DFT results

formula; system; theory; result
atomic F on the Si-terminated tetragonal MoSi2(112) surface; the most weakly bound atom of an adsorbed layer of 9.7 F atoms/nm² (8 per cell), with the others left on the surface, most stable site; rev-vdW-DF2; "perpendicular height of fluorine measured from the outermost atoms of the clean surface 2.13 angstrom; F–Si NN distance 1.61 angstrom; d(F–F) to the nearest other atom of the adlayer 2.48 angstrom; Bader charge on F -0.81 e"
interstitial F in the subsurface of Al-terminated θ-CuAl2(001); 1.4 F atoms/nm², most stable site 2.15 to 5 Å deep; rev-vdW-DF2; "perpendicular height of fluorine measured from the outermost atoms of the clean surface -4.54 angstrom; F–Al NN distance 1.80 angstrom; Bader charge on F -1.04 e"